Simulation summary

[LAK on r2SCAN geometries] Te-doped InP (F-43m, 3.1×10²⁰ cm⁻³, 1.56% of P sites substituted), periodic array of neutral dopants, at the undoped r2SCAN+rVV10 lattice, no spin-orbit coupling (remark: not checked against measurements): shift of the valence band edge on doping (aligned at the host's cores) = -0.021 eV, spectral weight kept by the valence band edge = 99 %, share of the valence band edge on Te = 1.1 %, shift of the conduction band edge on doping (aligned at the host's cores) = -0.018 eV, spectral weight kept by the conduction band edge = 99 %, share of the conduction band edge on Te = 0.4 %
[rev-vdW-DF2] H penetration TS at RuAl(100) (Al-terminated), the most weakly bound atom of an adsorbed layer of 9.8 H atoms/nm² (7 per cell), with the others left on the surface, between its most stable site up to 2.15 Å deep and that 2.15 to 4.3 Å deep: height of H above the clean surface's top atoms = -0.84 Å, distance from H to the nearest Ru = 1.65 Å, distance from H to the nearest Al = 1.78 Å, distance from H to the nearest other H of the layer = 3.01 Å, Bader charge of H = -0.52 e